| crystal | space group | case | functional | remark | result |
|---|---|---|---|---|---|
| orthorhombic Nb2CoNi5 | No. 21 | - | DFT-PBEsol | - | formation energy -0.28 eV per atom |
| monoclinic Mg4Zn2S4TeSe | No. 8 | +3% shear strain between [001] and [010] | DFT-PBEsol | - | lowest optical phonon at the zone centre (negative if imaginary) 56.84 cm⁻¹ |
| famatinite In0.25Ga0.75As | - | - | vdW-DF3-opt2 | - | volume 24.6 Å³ per atom |
| tetragonal ordered Sn0.5Ge0.5O2 | No. 109 | - | r²SCAN+D3(BJ) | doubtful: it includes the strain energy of another functional's geometry | formation energy -1.85 eV per atom |
| monoclinic In2AlBi3 | No. 8 | - | DFT-HSE06 | - | formation energy 0.07 eV per atom |
| orthorhombic GaAl3Sb3As | No. 25 | -0.75% biaxial strain in the (100) plane | PBE0-1/3 | without LO-TO splitting | highest zone-center phonon frequency 362 cm⁻¹ |
| monoclinic BiSbAlS4Br | No. 8 | -2.4% biaxial strain in the (001) plane | HSE06+D3(BJ) | - | lowest optical phonon at the zone centre (negative if imaginary) 59.60 cm⁻¹ |
| hexagonal CuAl | No. 191 | on the lattice of NiAl | DFT-r2SCAN | - | lowest optical phonon at the zone centre (negative if imaginary) 60.09 cm⁻¹ |
| KCu2VO4 | I-42m | - | DFT-HSE06 | - | calculated smallest direct gap 2.176 eV |
| KLaZr2O6 | Imm2 | - | MACE-MPA-0+D3(BJ) (machine-learned potential) | without LO-TO splitting | highest zone-center phonon frequency 740 cm⁻¹ |
| orthorhombic GaAlAsSb | No. 26 | +0.5% biaxial strain in the (100) plane | DFT-r2SCAN | - | volume 26.1 Å³ per atom |
| tetragonal LaY3O4F4 | No. 107 | - | DFT-r2SCAN | - | volume 14.0 Å³ per atom |